According to LDA, Sn₂Sc₆Ge (P31m) has a density of states within about 0.4 eV of the Fermi level of 1.363 states/eV per atom. According to r²SCAN+rVV10, Pt₃Zn₅V (Imm2) has a volume of 14 Å³/atom. At the r²SCAN level, B substituting for Si (site 2 of 2) in PdSi3P4 (I-42m) (1 in 12) shows a substitution energy of 0.6 eV. According to PBEsol, Ni₄Pt₃(11-20) (R-3m) (film thickness 5.3 Å) has a work function of 5.1 eV. According to PET-OMat-S (machine-learned potential), Mg3Y3CuZn2 (P-62m) has a shear modulus (Hill average) of 20.95 GPa, a Young's modulus (Hill average) of 55.92 GPa, an elastic constant C11 of 80.48 GPa, an elastic constant C12 of 37.97 GPa, an elastic constant C13 of 51.57 GPa and an elastic constant C33 of 63.54 GPa. According to PBEsol+DMFT, Al₆Mn₂YLa (Fm-3m) has a largest lasting moment of a d shell in the paramagnet of 0.230 μB, a largest instantaneous moment of a d shell of 1.824 μB and a mass enhancement of the quasiparticles of 1.214. According to MACE-MPA-0 (machine-learned potential), FeTiSi (Pnma) has an energy of formation of -0.7 eV/atom. At the mBEEF level, CaP₃ (C2/m) shows a density of states within about 0.2 eV of the Fermi level of 0.020 states/eV per atom. At the PET-MAD-S 1.6 (machine-learned potential) level, LiNaRb₂Te₂ (P-4m2) shows a shear modulus (Hill average) of 10.35 GPa, a Young's modulus (Hill average) of 26.28 GPa, an elastic constant C11 of 35.56 GPa, an elastic constant C12 of 8.32 GPa, an elastic constant C13 of 14.04 GPa and an elastic constant C33 of 27.39 GPa. According to HISS, Hg₂Rb₄O(110) (C2/m) (film thickness 4.1 Å) (remark: doubtful: it includes the strain energy of another functional's geometry) has a surface energy of 0.2 J/m2. According to GW (G0W0 from r²SCAN), Te incorporated on the Se sublattice (site 3 of 3) in Sr₄SSe₃ (P2/c) (substitution level 1/12) has a computed widest gap near the Fermi level of 3.456 eV and a computed gap between filled and empty levels of 3.456 eV. At the PBEsol+DMFT level, Cu₃Ni₂Co₂(0001) (R-3m) (film thickness 14.3 Å) shows a largest lasting moment of a d shell in the paramagnet of 1.056 μB, a largest instantaneous moment of a d shell of 1.667 μB and a mass enhancement of the quasiparticles of 2.847. According to PBEsol, Al incorporated on the Ga sublattice in GaNiPt₂ (P4/mmm) (substitution level 1/8) has a substitution energy of -1.0 eV. According to r²SCAN, CdMg₂Se₂Te(100) (Cmc2₁) (film thickness 19.6 Å) has a computed smallest direct gap of 2.664 eV. According to HSE06, Ti₃MgO₆(11-20) (R-3) (film thickness 7.7 Å) has a computed band gap of 1.0 eV. At the r²SCAN level, AlAg₂Y(110) (Fm-3m) (film thickness 9.5 Å) shows a density of states within about 0.2 eV of the Fermi level of 0.518 states/eV per atom.